Computed values

* ordered Na0.5Li0.5Pd3 [C2/m], (001) plane strained biaxially by -2%: r2SCAN longest distance from Li to its first shell of neighbours 2.784 Å, strain normal to the (001) plane 2.569 %
* Li3AsO4 [Pmn21]: PBE longest distance from Li to its first shell of neighbours 2.023 Å
* ordered LiTa0.5Nb0.5O3 [C2], uniaxially strained by +1.2% along [010]: PBEsol longest distance from Li to its first shell of neighbours 2.074 Å, mean transverse strain -0.110 %
* Li6CoMnN4 [I222], (001) plane strained biaxially by +1.5%: PBEsol (remark: doubtful) longest distance from Li to its first shell of neighbours 2.435 Å, strain normal to the (001) plane -0.216 %
* ordered Na0.5Li0.5AuGe [Imm2], (100) plane strained biaxially by +1.6%: r2SCAN longest distance from Li to its first shell of neighbours 3.680 Å, strain normal to the (100) plane -1.748 %
* ordered Na0.5Li0.5MnS2 [Pm], (001) plane strained biaxially by -3%: PBE longest distance from Li to its first shell of neighbours 2.340 Å, strain normal to the (001) plane 2.086 %
* ordered LiGa0.5Al0.5O2 [C2/m], (010) plane strained biaxially by -1.5%: PBEsol longest distance from Li to its first shell of neighbours 2.124 Å, strain normal to the (010) plane 0.579 %
* ordered Na3.5Li0.5B2O5 [P1], (001) plane strained biaxially by +1%: PBE longest distance from Li to its first shell of neighbours 2.394 Å, strain normal to the (001) plane -0.922 %